Within r2SCAN+rVV10//rev-vdW-DF2, N2H4(ads) → NH2NH(ads) + H(ads) on Ru(0001) with 1.3 nm⁻² of preadsorbed 2,4-dimethylpentadienyl (1.59 nm² cell, dmpd: 2,4-dimethylpentadienyl) (remark: the same calculation in rev-vdW-DF2 missed its lab check on clean surfaces' barriers) is found to have an activation energy from the adsorbed reactant of 0.86 eV and an E_a,rev (from separately adsorbed products) of 1.66 eV. Within rev-vdW-DF2, surface decomposition of IrO(cod)* to Ir(cod)* + O* on Ir(100) (cod: 1,5-cyclooctadiene) (remark: this method missed its lab check) is found to have an activation energy from the adsorbed reactant of 0.39 eV. Within rev-vdW-DF2, the reaction Ni(iPr-dad)2* → Ni(CH3CH(CH3)NCHCHNC(CH3)CH3)(iPr-dad)* + H* on Ni/Si-terminated NiSi(111) precovered with 7.8 Ni per nm² (1.54 nm² cell, iPr-dad: 1,4-diisopropyl-1,4-diazabutadiene) (remark: this method missed its lab check on clean surfaces' barriers; the barrier may be too high, as the path starts above the reactants' lowest state) is found to have an activation energy from the adsorbed reactant of 1.14 eV and an apparent activation barrier, referenced to the gas-phase reactant of -1.81 eV. Within RPBE//rev-vdW-DF2, the loss of one O atom from adsorbed HCHO to the Mo(110) surface, leaving CH2* and O*, at a (CH3)3CN precoverage of 2.9 per nm² (in-plane cell area 1.75 nm²) is found to have an activation energy from the adsorbed reactant of 0.49 eV and an E_a,rev (from separately adsorbed products) of 2.12 eV. SiH3CH3* → SiH2CH3* + H* on Si-terminated tetragonal MoSi2(112) with 16.9 preadsorbed Si atoms/nm² (in-plane cell area 1.24 nm²) was studied in rev-vdW-DF2 (remark: this method missed its lab check on clean surfaces' barriers; the surface itself rearranges; the layer rearranges into a lower form than its reference; the layer has a lower arrangement that the search missed; counts from the reactant's rearranged layer), where its activation energy from the adsorbed reactant equals 0.34 eV. the reaction SiHF2* → SiF2* + H* on Si-terminated HfSi(210) (axes b < c < a) was studied in r2SCAN+rVV10//rev-vdW-DF2 (remark: the same calculation in rev-vdW-DF2 missed its lab check), where its activation energy from the adsorbed reactant equals 0.26 eV. Within optB88-vdW//rev-vdW-DF2, Al(CH3)2Cl2* → Al(CH3)2Cl* + Cl* on D0₂₃-ZrAl3(110), Al-terminated (remark: the same calculation in rev-vdW-DF2 missed its lab check) is found to have an activation energy from the adsorbed reactant of 0.49 eV. Within optB88-vdW//rev-vdW-DF2, the elementary step RuCl3* → RuCl2* + Cl* at the Al/Ru-terminated (110) surface of RuAl (remark: the same calculation in rev-vdW-DF2 missed its lab check) is found to have an activation energy from the adsorbed reactant of 0.10 eV. Within optB88-vdW//rev-vdW-DF2, the reaction Ti(CH3)2Cp2* → Ti(cyclo[CCHCHCHCH])(CH3)2(Cp)* + H* on Si/Ti-terminated C54-TiSi2(131) (axes a < b < c) (remark: the same calculation in rev-vdW-DF2 missed its lab check) is found to have an activation energy from the adsorbed reactant of 0.93 eV and an apparent activation barrier, referenced to the gas-phase reactant of -1.01 eV. Within optB88-vdW//rev-vdW-DF2, the reaction Rh(cod)(Cp)* → Rh(Cp)* + cod* on Rh(211) precovered with 11.2 H per nm² (1.78 nm² cell, cod: 1,5-cyclooctadiene) (remark: the same calculation in rev-vdW-DF2 missed its lab check on clean surfaces' barriers; an adsorbate's ring lies on the surface, and has nearly left its metal; DFT didn't follow the whole path) is found to have an activation energy from the adsorbed reactant of 1.93 eV. Within rev-vdW-DF2, the surface reaction Mo(C6H6)2(NH3)(ads) → Mo(C6H6)(NH3)(ads) + C6H6(ads) on Mo/N-terminated β-Mo2N(001) (remark: this method missed its lab check; an adsorbate's ring lies on the surface, and has nearly left its metal) is found to have an activation energy from the adsorbed reactant of 0.69 eV. Within r2SCAN+rVV10//rev-vdW-DF2, the elementary step CH3NH2* → CH2NH2* + H* at the Si/Ti-terminated (0001) surface of Ti5Si3 (remark: the same calculation in rev-vdW-DF2 missed its lab check; run without spin, with rev-vdW-DF2's change with spin added; the program warned about an electronic state) is found to have an activation energy from the adsorbed reactant of 0.59 eV and an apparent activation barrier, referenced to the gas-phase reactant of -0.94 eV. the reaction Al(C2H5)Cl* → AlCl* + C2H5* on Al/Cu-terminated η2-CuAl(001) (axes b < c < a) was studied in rev-vdW-DF2 (remark: this method missed its lab check), where its activation energy from the adsorbed reactant equals 0.61 eV. the reaction Ni(CH3CH(CH3)NC(CH3)NC(CH3)CH3)(iPr-amd)* → Ni(iPr-amd)* + CH3CH(CH3)NC(CH3)NC(CH3)CH3* on Al-terminated NiAl(100) (iPr-amd: N,N'-diisopropylacetamidinate) was studied in rev-vdW-DF2 (remark: this method missed its lab check; only an estimate, as no saddle converged), where its activation energy from the adsorbed reactant equals 0.62 eV. Within optB88-vdW//rev-vdW-DF2, the reaction Cu(vtms)* → Cu* + vtms* on Al/Cu-terminated θ-CuAl2(101) (vtms: vinyltrimethylsilane, SiC5H12) (remark: the same calculation in rev-vdW-DF2 missed its lab check; the saddle has no imaginary mode on a rigid slab) is found to have an activation energy from the adsorbed reactant of 0.30 eV. Within optB88-vdW//rev-vdW-DF2, the reaction AlF3* → AlF2* + F* on Al-terminated Ni2Al3(10-11) (remark: the same calculation in rev-vdW-DF2 missed its lab check) is found to have an activation energy from the adsorbed reactant of 0.81 eV and an apparent activation barrier, referenced to the gas-phase reactant of -1.88 eV. Within r2SCAN+rVV10//rev-vdW-DF2, the reaction of adsorbed Hf(NH3)Br3 to give adsorbed Hf(HBr)(NH2)Br2 on a slab of HfN(100) terminated by Hf/N (remark: the same calculation in rev-vdW-DF2 missed its lab check) is found to have an activation energy from the adsorbed reactant of 1.73 eV. the reaction Sc(cyclo[CCHCHCHCH])CpCl* → ScCpCl* + cyclo[CCHCHCHCH]* on Sc/Si-terminated ScSi(010) (axes c < a < b) was studied in RPBE//rev-vdW-DF2 (remark: the saddle has no imaginary mode on a rigid slab; DFT didn't follow the whole path), where its activation energy from the adsorbed reactant equals 0.96 eV. Within rev-vdW-DF2, Cl loss from adsorbed RhCl(CO)2 to give Rh(CO)2* and Cl* on the Al/Rh termination of RhAl(110) after preadsorption of 4.0 C2H5/nm² (in-plane cell area 1.01 nm²) (remark: this method missed its lab check on clean surfaces' barriers) is found to have an activation energy from the adsorbed reactant of 0.10 eV and an apparent activation barrier, referenced to the gas-phase reactant of -2.94 eV. the reaction SiH2Cl2* → SiH2Cl* + Cl* on Si-terminated IrSi(011) (axes b < a < c) precovered with 7.6 Si per nm² (1.57 nm² cell) was studied in rev-vdW-DF2 (remark: this method missed its lab check on clean surfaces' barriers), where its activation energy from the adsorbed reactant equals 0.46 eV and its apparent activation barrier, referenced to the gas-phase reactant equals 0.02 eV. Within optB88-vdW//rev-vdW-DF2, the reaction Si2H6* → SiH3SiH2* + H* on Co/Si-terminated CoSi(100) precovered with 3.2 Me-amd per nm² (1.56 nm² cell, Me-amd: N,N'-dimethylacetamidinate) (remark: the same calculation in rev-vdW-DF2 missed its lab check on clean surfaces' barriers; it may split as it lands; the layer has a lower arrangement that the search missed) is found to have an activation energy from the adsorbed reactant of 0.13 eV. Within r2SCAN+rVV10//rev-vdW-DF2, the reaction AlH2(iPr-amd)* → AlH2* + iPr-amd* on Co(0001) (iPr-amd: N,N'-diisopropylacetamidinate) (remark: the same calculation in rev-vdW-DF2 missed its lab check; its magnetic state may differ from rev-vdW-DF2's; only an estimate, as no saddle converged; a reactant or product has no intact minimum; further bonds break past the saddle) is found to have an activation energy from the adsorbed reactant of 1.41 eV and an apparent activation barrier, referenced to the gas-phase reactant of -0.97 eV. Within optB88-vdW//rev-vdW-DF2, the reaction Al(CH3CH(CH2)CH3)3* → Al(CH3CH(CH2)CH3)2* + CH3CH(CH2)CH3* on Al/Sc-terminated Al3Sc(111) precovered with 2.0 acac per nm² (2.03 nm² cell, acac: acetylacetonate) (remark: the same calculation in rev-vdW-DF2 missed its lab check on clean surfaces' barriers; the layer rearranges into a higher form than its reference, and a lower one may exist) is found to have an activation energy from the adsorbed reactant of 0.38 eV and an apparent activation barrier, referenced to the gas-phase reactant of -0.91 eV. Within r2SCAN+rVV10//rev-vdW-DF2, CCHCHCHO* dissociation to CCHCHCO* + H* at the (111) surface of platinum (remark: the same calculation in rev-vdW-DF2 missed its lab check) is found to have an activation energy from the adsorbed reactant of 0.50 eV.